First-principles data

SevenNet-l3i5 (machine-learned potential) predicts that TiEuO₃Cl in C2/m has an energy of formation of -2.77 eV per atom.
HSE06 hybrid DFT predicts that the Ti-Ni-Al compound TiNiAl₆ in C2 has an energy of formation of -0.32 eV per atom.
SevenNet-0 (machine-learned potential) predicts that Hf2TaTe6 in C2/m (remark: doubtful: it includes the strain energy of another functional's geometry) has an energy of formation of -0.67 eV per atom.
DFT (PBEsol) gives Cd₄ZnMgS₂Se₄ in Cm an energy of formation of -0.71 eV per atom.
r2SCAN+rVV10 gives Ta7V6 in R-3m an energy of formation of -0.06 eV per atom.
HSE06 hybrid DFT gives Pb6Se5S in P-62m an energy of formation of -0.54 eV per atom.
mBEEF gives Ti2SbTe2 in R-3m (remark: doubtful: it includes the strain energy of another functional's geometry) an energy of formation of -0.60 eV per atom.
rev-vdW-DF2 gives Mo₃WS₈ (molybdenum tungsten sulfide) in Imm2 (remark: doubtful: it includes the strain energy of another functional's geometry) an energy of formation of -1.05 eV per atom.
SevenNet-0 (machine-learned potential) gives the Fe-Cu-Pt-Pd compound FeCu₂Pt₂Pd₄ in Imm2 an energy of formation of -0.08 eV per atom.
DFT-LDA predicts that CaAu2Al in Pnma (remark: doubtful: it includes the strain energy of another functional's geometry) has an energy of formation of -0.74 eV per atom.
r2SCAN meta-GGA gives Sr₂CuGe₂ (strontium copper germanide) in C2/m an energy of formation of -0.55 eV per atom.
optPBE-vdW predicts that Au₂ScLuBa₂Te₆ in C2/m has an energy of formation of -1.19 eV per atom.